Calculated properties

Q: What does HSE06 give for Al$_{5}$Pt (P$\bar{3}$m1, No. 164)?
A: The elastic stiffness constant C$_{33}$ is 176.7 GPa, the elastic stiffness constant C$_{44}$ is 47.52 GPa, the Poisson's ratio (Voigt–Reuss–Hill average) is 0.340, the longitudinal sound speed in the polycrystalline material is 5.149 km/s, the S-wave velocity of the polycrystalline material is 2.534 km/s and the elastic Debye temperature θ$_{D}$ is 336.5 K.

Task: estimate the LDA result for GaPtTa (F$\bar{4}$3m, No. 216).
Answer: harmonic mean of the directional hole effective masses 0.233 mₑ, arithmetic mean of the Voigt and Reuss shear moduli 78.42 GPa, Young's modulus E in the Hill approximation 208.6 GPa, elastic stiffness constant C$_{11}$ 275.1 GPa and elastic stiffness constant C$_{12}$ 169.6 GPa